Calculated properties

nickel cobalt sulphide in Fd$\bar{3}$m | LAK | density of states within about 0.4 eV of the Fermi level: 0.550 states/eV per atom
ordered NaMnAs$_{0.5}$Sb$_{0.5}$ in P4mm, $\mathrm{Sn_{Sb}}$ center, sublattice concentration 1/4 | PBEsol (remark: not the ground state) | density of states within about 0.4 eV of the Fermi level: 0.639 states/eV per atom | spin polarisation near the Fermi level: -14.92 % | net spin moment of the cell: 16.78 μB | largest spin moment on one atom: 2.278 μB
R8 germanium, $\mathrm{Ga_{Ge}}$ center (site 2 of 2), sublattice concentration 1/32 | PBE | density of states within about 0.4 eV of the Fermi level: 0.169 states/eV per atom
NbMoC$_{2}$ (niobium molybdenum carbide) in Pmm2 | PBEsol | density of states within about 0.4 eV of the Fermi level: 0.584 states/eV per atom